Computed values

Formula	Symmetry	Theory	Plasma energy [eV]	RMS Fermi velocity [×10⁵ m/s]	ρλ [×10⁻¹⁶ Ω m²]	Minimum plasma frequency [eV]	Maximum plasma frequency [eV]	Best-axis ρλ [×10⁻¹⁶ Ω m²]
Ba3Mg2Au4In2	P-3m1	r2SCAN	3.55	4.87	21.7	2.83	3.86	19.3
Nb2Fe3Ir	R-3m	r2SCAN	2.60	1.96	15.9	2.44	2.68	15.1